Simulation summary

With r2SCAN, we obtain for Y$_{2}$Co$_{4}$Si$_{3}$P [P4mm] an energy of formation of -0.84 eV per atom.

With r2SCAN, we obtain for CaSc$_{5}$Ag$_{6}$ [Immm] an energy of formation of -0.25 eV per atom.

Calculations on NaPmCr2O8 [I-4m2] with r2SCAN yield an energy of formation of -2.39 eV per atom.

Calculations on MgAuZn$_{4}$ [Cmcm] with r2SCAN yield an energy of formation of -0.14 eV per atom.

Calculations on AlB2-type GdSi$_{2}$ with r2SCAN yield an energy of formation of -0.57 eV per atom.

With r2SCAN+U, we obtain for Rb$_{4}$U$_{3}$PuO$_{12}$ [C2/m] an energy of formation of -3.08 eV per atom.

With r2SCAN, we obtain for LaCuSi [I4$_{1}$md] an energy of formation of -0.65 eV per atom.

With r2SCAN, we obtain for Rh$_{5}$Cu [P4/mmm] an energy of formation of 0.04 eV per atom.

With r2SCAN+rVV10, we obtain for CaSbCl$_{6}$ [C2/m] an energy of formation of -1.57 eV per atom.

With r2SCAN, we obtain for Ba$_{2}$PdAu$_{6}$Si [R$\bar{3}$m] an energy of formation of -0.57 eV per atom.

With r2SCAN, we obtain for La8CoPt2 [C2/m] an energy of formation of -0.48 eV per atom.

With r2SCAN, we obtain for La$_{5}$Si$_{2}$B$_{8}$ [P4/mbm] an energy of formation of -0.60 eV per atom.

Calculations on ScMgPdPt [P4mm] with r2SCAN yield an energy of formation of -0.99 eV per atom.

With r2SCAN, we obtain for ScHfAl2 [P4/mmm] an energy of formation of -0.39 eV per atom.

With r2SCAN, we obtain for Ba$_{3}$Ir$_{2}$Si$_{4}$ [C2/m] an energy of formation of -0.69 eV per atom.

With r2SCAN, we obtain for CrU$_{2}$Se$_{6}$ [P2$_{1}$/c] an energy of formation of -1.25 eV per atom.